Computed values

PBEsol ΔSCF on r²SCAN+rVV10 geometries predicts that a surface Ni atom (bonded to 4 Si, and to Cl of the adsorbate; 0.3 Å above the adsorbate-free surface's top heavy atom) beside intact adsorbed HfCl4 on NiSi(010) (clean surface, Pnma indexing, b = shortest axis) (surface coverage 0.89 nm⁻²) (remark: its lab check passed, but had no case like this; the thin slab distorts; the surface is metastable, as it has a lower form) has a Ni 2p3/2 relative binding energy (substrate line set to zero) of -0.79 eV.